First-principles data

| Crystal | Space group | Case | Method | Sb isomer shift relative to InSb [mm/s] | Sb Mössbauer quadrupole coupling constant e²qQ [mm/s] | EFG tensor eigenvalue V_zz for Sb [×10²¹ V/m²] | Sb-site field-gradient asymmetry parameter |
|---|---|---|---|---|---|---|---|
| Ba2Au4Ge3Sb | P-4m2 | 121Sb Mössbauer spectrum | r2SCAN | -1.14 | 5.94 | -13.5 | 0.00 |
| BiPd7Sb2 | I4/mmm | 121Sb Mössbauer spectrum | r2SCAN | 1.70 | 2.06 | -4.70 | 0.00 |
| Na2KSbF6 | R3 | 121Sb Mössbauer spectrum | r2SCAN | -7.49 | 10.28 | -23.4 | 0.00 |
| La6Sb2Se3S | C2/m | 121Sb Mössbauer spectrum | r²SCAN+rVV10 | 1.16 | -0.37 | 0.83 | 0.40 |
| Cs3SbO4 | Pnma | 121Sb Mössbauer spectrum | r²SCAN+rVV10 | 6.03 | 0.73 | -1.66 | 0.67 |
| CeTl3Sb2Te6 | C2/m | 121Sb Mössbauer spectrum | r²SCAN+rVV10 | -6.77 | 1.28 | -2.93 | 0.23 |
| Rh2GeSb | Pmn21 | 121Sb Mössbauer spectrum | r2SCAN | 1.39 | 5.56 | -12.7 | 0.69 |
| Cs2Sb2OF10 | P2/c | 121Sb Mössbauer spectrum | r2SCAN | 9.69 | 2.73 | -6.23 | 0.48 |
| CuPd6Sb | P4/mmm | 121Sb Mössbauer spectrum | r2SCAN | 0.91 | 0.96 | -2.20 | 0.00 |
| Zr2Y3Sb3 | P63/mcm | 121Sb Mössbauer spectrum | r²SCAN+rVV10 | 1.81 | -2.72 | 6.22 | 0.56 |
| BiSrSb | P21/m | 121Sb Mössbauer spectrum | r²SCAN+rVV10 | -1.15 | 19.23 | -43.9 | 0.01 |
| Co2MgSbO6 | R3 | 121Sb Mössbauer spectrum | r2SCAN | 7.22 | -1.25 | 2.85 | 0.00 |
| YK2SbSe4 | P2/m | 121Sb Mössbauer spectrum | r²SCAN+rVV10 | -8.34 | -0.83 | 1.88 | 0.65 |
| La6SiSb2Se3 | C2/m | 121Sb Mössbauer spectrum | r²SCAN+rVV10 | 1.15 | -0.83 | 1.90 | 0.40 |
| AlBaSbS4 | P21/m | 121Sb Mössbauer spectrum | r²SCAN+rVV10 | -5.58 | 9.44 | -21.5 | 0.32 |
| Ta2Sb2S7 | Imm2 | 121Sb Mössbauer spectrum | r²SCAN+rVV10 | -3.88 | 9.33 | -21.3 | 0.45 |
| Zn2MgSb2 | P-3m1 | 121Sb Mössbauer spectrum | r2SCAN | 0.95 | -1.71 | 3.89 | 0.00 |
| Zn3Ba2Sb2O2 | I4/mmm | 121Sb Mössbauer spectrum | r2SCAN | 0.92 | -2.39 | 5.46 | 0.00 |
| Cs2SrMgSb2 | Ibam | 121Sb Mössbauer spectrum | r²SCAN+rVV10 | 1.16 | 4.62 | -10.5 | 0.71 |
| TiK2Sb2Se6 | C2/m | 121Sb Mössbauer spectrum | r²SCAN+rVV10 | -7.25 | -0.84 | 1.92 | 0.16 |
| SnPdSb | P21/c | 121Sb Mössbauer spectrum | r2SCAN | -0.73 | -4.56 | 10.4 | 0.28 |
| Zn4CsSbO7 | P63mc | 121Sb Mössbauer spectrum | r2SCAN | 7.56 | -0.25 | 0.58 | 0.00 |
| Sb2O9S2 | P41212 | 121Sb Mössbauer spectrum | r2SCAN | -7.36 | 21.33 | -48.7 | 0.09 |
| BiCa2SbO6 | P21/m | 121Sb Mössbauer spectrum | r2SCAN | 7.01 | -8.58 | 19.6 | 0.03 |
| Nb2ZrSb | Cmcm | 121Sb Mössbauer spectrum | r2SCAN | 2.31 | 0.58 | -1.32 | 0.89 |
| Zr3HfSb2 | P-4m2 | 121Sb Mössbauer spectrum | r2SCAN | 2.48 | 0.92 | -2.11 | 0.76 |
| LaCs3Sb2O6 | P-3m1 | 121Sb Mössbauer spectrum | r2SCAN | 0.50 | 12.79 | -29.2 | 0.00 |
| Mn3SbP6O24 | R3 | 121Sb Mössbauer spectrum | r2SCAN | 10.16 | 0.39 | -0.88 | 0.00 |
| Ru4LaSb12 | Im-3 | 121Sb Mössbauer spectrum | r2SCAN | -0.26 | 8.44 | -19.3 | 0.39 |
| Ba8BiSb3Br4 | R-3m | 121Sb Mössbauer spectrum | r²SCAN+rVV10 | 1.16 | -2.54 | 5.78 | 0.05 |
| Ba3Zn2Bi2Sb2 | C2/m | 121Sb Mössbauer spectrum | r²SCAN+rVV10 | 0.33 | -16.14 | 36.8 | 0.63 |
| AcSr2SbO6 | P21/c | 121Sb Mössbauer spectrum | r2SCAN | 7.97 | 0.78 | -1.78 | 0.90 |